Simulation summary

amorphous Ge20Te74Se6 was studied in r²SCAN+rVV10 (remark: a learned potential made the glass), where its vibrational specific heat (harmonic, T = 100 K) equals 0.175 kJ/(kg K), its vibrational specific heat (harmonic, T = 150 K) equals 0.196 kJ/(kg K), its vibrational specific heat (harmonic, T = 200 K) equals 0.205 kJ/(kg K), its vibrational specific heat (harmonic, T = 250 K) equals 0.210 kJ/(kg K), its vibrational specific heat (harmonic, T = 300 K) equals 0.213 kJ/(kg K) and its vibrational specific heat (harmonic, T = 400 K) equals 0.216 kJ/(kg K).

amorphous Si62Al20B12P6 oxide was studied in r²SCAN+rVV10 (remark: a learned potential made the glass), where its vibrational specific heat (harmonic, T = 100 K) equals 0.270 kJ/(kg K), its vibrational specific heat (harmonic, T = 150 K) equals 0.423 kJ/(kg K), its vibrational specific heat (harmonic, T = 200 K) equals 0.553 kJ/(kg K), its vibrational specific heat (harmonic, T = 250 K) equals 0.663 kJ/(kg K), its vibrational specific heat (harmonic, T = 300 K) equals 0.756 kJ/(kg K) and its vibrational specific heat (harmonic, T = 400 K) equals 0.898 kJ/(kg K).

Within r²SCAN+rVV10, (TeO2)0.7(WO3)0.2(La2O3)0.1 glass (remark: a learned potential made the glass) is found to have a vibrational specific heat (harmonic, T = 500 K) of 0.399 kJ/(kg K) and a vibrational specific heat (harmonic, T = 600 K) of 0.412 kJ/(kg K).

amorphous B44Si39Ca17 oxide was studied in r²SCAN+rVV10 (remark: a learned potential made the glass), where its vibrational specific heat (harmonic, T = 500 K) equals 1.03 kJ/(kg K) and its vibrational specific heat (harmonic, T = 600 K) equals 1.11 kJ/(kg K).

Si0.75Zr0.25OxNy glass (N/(N+O) = 0.4) was studied in r²SCAN+rVV10 (remark: a learned potential made the glass), where its vibrational specific heat (harmonic, T = 500 K) equals 0.772 kJ/(kg K) and its vibrational specific heat (harmonic, T = 600 K) equals 0.819 kJ/(kg K).

Ti0.74Ba0.26O1.74 glass was studied in r²SCAN+rVV10 (remark: a learned potential made the glass), where its vibrational specific heat (harmonic, T = 100 K) equals 0.218 kJ/(kg K), its vibrational specific heat (harmonic, T = 150 K) equals 0.326 kJ/(kg K), its vibrational specific heat (harmonic, T = 200 K) equals 0.410 kJ/(kg K), its vibrational specific heat (harmonic, T = 250 K) equals 0.473 kJ/(kg K), its vibrational specific heat (harmonic, T = 300 K) equals 0.519 kJ/(kg K) and its vibrational specific heat (harmonic, T = 400 K) equals 0.579 kJ/(kg K).

Within r²SCAN+rVV10, Si0.59Zn0.23Y0.11Na0.07O1.61 glass (remark: a learned potential made the glass) is found to have a vibrational specific heat (harmonic, T = 100 K) of 0.262 kJ/(kg K), a vibrational specific heat (harmonic, T = 150 K) of 0.386 kJ/(kg K), a vibrational specific heat (harmonic, T = 200 K) of 0.483 kJ/(kg K), a vibrational specific heat (harmonic, T = 250 K) of 0.562 kJ/(kg K), a vibrational specific heat (harmonic, T = 300 K) of 0.625 kJ/(kg K) and a vibrational specific heat (harmonic, T = 400 K) of 0.719 kJ/(kg K).

a-(Bi2O3)0.447(ZrO2)0.374(Ta2O5)0.179 was studied in r²SCAN+rVV10 (remark: a learned potential made the glass), where its vibrational specific heat (harmonic, T = 100 K) equals 0.136 kJ/(kg K), its vibrational specific heat (harmonic, T = 150 K) equals 0.188 kJ/(kg K), its vibrational specific heat (harmonic, T = 200 K) equals 0.227 kJ/(kg K), its vibrational specific heat (harmonic, T = 250 K) equals 0.255 kJ/(kg K), its vibrational specific heat (harmonic, T = 300 K) equals 0.275 kJ/(kg K) and its vibrational specific heat (harmonic, T = 400 K) equals 0.301 kJ/(kg K).

Within r²SCAN+rVV10, Si0.59N0.36H0.05 glass (ρ = 2.569 g/cm³) (remark: a learned potential made the glass) is found to have a vibrational specific heat (harmonic, T = 500 K) of 0.938 kJ/(kg K) and a vibrational specific heat (harmonic, T = 600 K) of 0.990 kJ/(kg K).

amorphous Sn62Zn38 oxide was studied in r²SCAN+rVV10 (remark: a learned potential made the glass), where its vibrational specific heat (harmonic, T = 500 K) equals 0.472 kJ/(kg K) and its vibrational specific heat (harmonic, T = 600 K) equals 0.487 kJ/(kg K).

Si0.95Ca0.05OxNy glass (N/(N+O) = 0.52) was studied in r²SCAN+rVV10 (remark: a learned potential made the glass), where its vibrational specific heat (harmonic, T = 100 K) equals 0.197 kJ/(kg K), its vibrational specific heat (harmonic, T = 150 K) equals 0.348 kJ/(kg K), its vibrational specific heat (harmonic, T = 200 K) equals 0.484 kJ/(kg K), its vibrational specific heat (harmonic, T = 250 K) equals 0.602 kJ/(kg K), its vibrational specific heat (harmonic, T = 300 K) equals 0.702 kJ/(kg K) and its vibrational specific heat (harmonic, T = 400 K) equals 0.853 kJ/(kg K).

Within r²SCAN+rVV10, amorphous La39Hf32Al29 oxide (remark: a learned potential made the glass) is found to have a vibrational specific heat (harmonic, T = 500 K) of 0.407 kJ/(kg K) and a vibrational specific heat (harmonic, T = 600 K) of 0.420 kJ/(kg K).

non-crystalline Co40Fe48P12 was studied in r2SCAN (remark: a learned potential made the glass), where its vibrational specific heat (harmonic, T = 100 K) equals 0.242 kJ/(kg K), its vibrational specific heat (harmonic, T = 150 K) equals 0.331 kJ/(kg K), its vibrational specific heat (harmonic, T = 200 K) equals 0.377 kJ/(kg K), its vibrational specific heat (harmonic, T = 250 K) equals 0.404 kJ/(kg K), its vibrational specific heat (harmonic, T = 300 K) equals 0.419 kJ/(kg K) and its vibrational specific heat (harmonic, T = 400 K) equals 0.436 kJ/(kg K).

Within r²SCAN+rVV10, a-(Ta2O5)0.321(Al2O3)0.172(ZrO2)0.269(HfO2)0.239 (remark: a learned potential made the glass) is found to have a vibrational specific heat (harmonic, T = 500 K) of 0.416 kJ/(kg K) and a vibrational specific heat (harmonic, T = 600 K) of 0.432 kJ/(kg K).

Sn0.54Zn0.23Zr0.14W0.09O1.86 glass was studied in r²SCAN+rVV10 (remark: a learned potential made the glass), where its vibrational specific heat (harmonic, T = 100 K) equals 0.168 kJ/(kg K), its vibrational specific heat (harmonic, T = 150 K) equals 0.248 kJ/(kg K), its vibrational specific heat (harmonic, T = 200 K) equals 0.310 kJ/(kg K), its vibrational specific heat (harmonic, T = 250 K) equals 0.357 kJ/(kg K), its vibrational specific heat (harmonic, T = 300 K) equals 0.391 kJ/(kg K) and its vibrational specific heat (harmonic, T = 400 K) equals 0.435 kJ/(kg K).

Within r2SCAN, non-crystalline Fe7Ta20Zr73 (remark: a learned potential made the glass; some cells are partly ordered) is found to have a vibrational specific heat (harmonic, T = 100 K) of 0.176 kJ/(kg K), a vibrational specific heat (harmonic, T = 150 K) of 0.205 kJ/(kg K), a vibrational specific heat (harmonic, T = 200 K) of 0.217 kJ/(kg K), a vibrational specific heat (harmonic, T = 250 K) of 0.223 kJ/(kg K), a vibrational specific heat (harmonic, T = 300 K) of 0.226 kJ/(kg K) and a vibrational specific heat (harmonic, T = 400 K) of 0.229 kJ/(kg K).

Within r²SCAN+rVV10, Al0.54B0.26Si0.2O1.6 glass (remark: a learned potential made the glass) is found to have a vibrational specific heat (harmonic, T = 100 K) of 0.262 kJ/(kg K), a vibrational specific heat (harmonic, T = 150 K) of 0.428 kJ/(kg K), a vibrational specific heat (harmonic, T = 200 K) of 0.573 kJ/(kg K), a vibrational specific heat (harmonic, T = 250 K) of 0.695 kJ/(kg K), a vibrational specific heat (harmonic, T = 300 K) of 0.797 kJ/(kg K) and a vibrational specific heat (harmonic, T = 400 K) of 0.948 kJ/(kg K).

Within r²SCAN+rVV10, Si0.56C0.44 glass (ρ = 2.342 g/cm³) (remark: a learned potential made the glass) is found to have a vibrational specific heat (harmonic, T = 500 K) of 0.990 kJ/(kg K) and a vibrational specific heat (harmonic, T = 600 K) of 1.04 kJ/(kg K).

amorphous Hf57Mg43 oxide was studied in r²SCAN+rVV10 (remark: a learned potential made the glass), where its vibrational specific heat (harmonic, T = 500 K) equals 0.417 kJ/(kg K) and its vibrational specific heat (harmonic, T = 600 K) equals 0.431 kJ/(kg K).

amorphous Ti50Hf33Al17 oxide was studied in r²SCAN+rVV10 (remark: a learned potential made the glass), where its vibrational specific heat (harmonic, T = 100 K) equals 0.161 kJ/(kg K), its vibrational specific heat (harmonic, T = 150 K) equals 0.259 kJ/(kg K), its vibrational specific heat (harmonic, T = 200 K) equals 0.339 kJ/(kg K), its vibrational specific heat (harmonic, T = 250 K) equals 0.400 kJ/(kg K), its vibrational specific heat (harmonic, T = 300 K) equals 0.446 kJ/(kg K) and its vibrational specific heat (harmonic, T = 400 K) equals 0.506 kJ/(kg K).

As21Ge5Te74 glass was studied in r²SCAN+rVV10 (remark: a learned potential made the glass), where its vibrational specific heat (harmonic, T = 500 K) equals 0.217 kJ/(kg K) and its vibrational specific heat (harmonic, T = 600 K) equals 0.218 kJ/(kg K).

Si0.54Ge0.22Ti0.16B0.08O1.96 glass was studied in r²SCAN+rVV10 (remark: a learned potential made the glass; the cells have voids), where its vibrational specific heat (harmonic, T = 100 K) equals 0.257 kJ/(kg K), its vibrational specific heat (harmonic, T = 150 K) equals 0.386 kJ/(kg K), its vibrational specific heat (harmonic, T = 200 K) equals 0.492 kJ/(kg K), its vibrational specific heat (harmonic, T = 250 K) equals 0.580 kJ/(kg K), its vibrational specific heat (harmonic, T = 300 K) equals 0.653 kJ/(kg K) and its vibrational specific heat (harmonic, T = 400 K) equals 0.763 kJ/(kg K).

Si0.83H0.1N0.07 glass (ρ = 2.344 g/cm³) was studied in r²SCAN+rVV10 (remark: a learned potential made the glass), where its vibrational specific heat (harmonic, T = 100 K) equals 0.291 kJ/(kg K), its vibrational specific heat (harmonic, T = 150 K) equals 0.459 kJ/(kg K), its vibrational specific heat (harmonic, T = 200 K) equals 0.590 kJ/(kg K), its vibrational specific heat (harmonic, T = 250 K) equals 0.685 kJ/(kg K), its vibrational specific heat (harmonic, T = 300 K) equals 0.753 kJ/(kg K) and its vibrational specific heat (harmonic, T = 400 K) equals 0.839 kJ/(kg K).

Within r²SCAN+rVV10, Ge43Se24Te33 glass (remark: a learned potential made the glass) is found to have a vibrational specific heat (harmonic, T = 500 K) of 0.266 kJ/(kg K) and a vibrational specific heat (harmonic, T = 600 K) of 0.268 kJ/(kg K).